DFT results

Task: estimate the r2SCAN+rVV10 result for the (11-20) surface of CdGa4Sb4S (space group R3m).
Answer: specific surface energy 0.64 J m⁻²

Q: What does r2SCAN+rVV10 give for the (11-3) triclinic NbSb3O7 surface (space group P-1)?
A: The specific surface energy is 0.64 J m⁻².